DFT results

According to RPBE, V_O near the SiO₂/relaxed Si₀.₂₅Ge₀.₇₅(001) interface (0.1 Å into the Si0.25Ge0.75 from interface 1, total charge 0, reaction: Si-Si + HF → Si-F + H-Si) (remark: one path at one site in one model; an end point may not be fully relaxed; the path dips below its start; the path dips below its end; not checked against measurements) has a reaction energy (final less initial state) of 0.28 eV. At the HSE06 level, a near-interface O vacancy in HfO₂/SiO₂/strained Si₀.₇₅Ge₀.₂₅(001) (in-plane lattice constant of Si) (2.6 Å into the amorphous SiO2 from interface 1, the upper (001) face of Si0.75Ge0.25 against SiO2, total charge 0, reaction: among the atoms of Si-Si + H2O, a step that breaks Si-H and O-H and forms Si-H and O-H) (remark: one path at one site in one model; not checked against measurements) shows a reaction energy (final less initial state) of 0.00 eV. At the HISS level, a dangling bond of Ge3≡Ge• type near the Ge(001)/HfO₂ interface (0.7 Å into the Ge from interface 2, the lower (001) face of Ge against HfO2, total charge 0, reaction: Ge-H + HF → Ge-F + H2) (remark: one path at one site in one model; an end point may not be fully relaxed; the path dips below its start; not checked against measurements) shows a reaction energy (final less initial state) of 0.37 eV.